1. In₄P₂AsSb (#8), (010) surface, 8.7 Å thick layer: PET-OMAD-S (machine-learned potential) specific surface energy 0.53 J/m2
2. Na₂BrF (#123), (110) surface, 11.2 Å thick layer: DFT (PBE) specific surface energy -0.07 J/m2
3. ordered Sc₀.₇₅Al₀.₂₅N (#166), (112̄0) surface, 4.7 Å thick layer: DFT (PBE) specific surface energy 2.85 J/m2
4. chalcopyrite AgGaSe₂ (#122), (110) surface, 4.3 Å thick layer: DFT (PBE) specific surface energy 0.22 J/m2
5. HfZrVN₃ (#156), (112̄0) surface, 6.3 Å thick layer: DFT (PBE) (remark: doubtful) specific surface energy 2.32 J/m2
6. CuPt-ordered In₀.₅Ga₀.₅Sb, (112̄0) surface, 4.5 Å thick layer: MACE-MPA-0+D3(BJ) (machine-learned potential) specific surface energy 0.52 J/m2
7. Ga₃PBi₂ (#44), (100) surface, 6.4 Å thick layer: PET-OMAD-S (machine-learned potential) specific surface energy 0.43 J/m2
8. HfTaC₂ (#123), (110) surface, 9.0 Å thick layer: optB88-vdW (remark: doubtful: it includes the strain energy of another functional's geometry) specific surface energy 1.78 J/m2